r²SCAN+rVV10 gives Sn2SiSe4 (P2_1/m) an electric field gradient V_zz at Si of -0.43 ×10²¹ V/m² and an EFG asymmetry (Si) of 0.07.

r2SCAN gives Ti2Rh5GaB2 (P4/mbm) an electric field gradient V_zz at Ti of 3.31 ×10²¹ V/m², an EFG asymmetry (Ti) of 0.62, a magnitude of C_Q(Ti) of 19.8 MHz, a maximum titanium nuclear quadrupole resonance (NQR) frequency of 4.07 MHz, an electric field gradient V_zz at Ga of 3.71 ×10²¹ V/m² and an EFG asymmetry (Ga) of 0.02.